ordered Ga0.5Al0.5Te (space group P3m1), 2D form, 3-layer slab
functional: HSE06@PBE
theoretical band gap: 1.43 eV

HfTiCo2Sb2 (11-20) (space group R3m), 8.4 Å slab
functional: DFT-PBEsol
electron affinity: 4.08 eV